DFT results

YZn3 (No. 62) by PBEsol -> theoretical energy gap 0.00 eV
Hf4Ru5Y (No. 123), (101) surface, 12.7 Å thick by r2SCAN+SOC -> theoretical energy gap 0.00 eV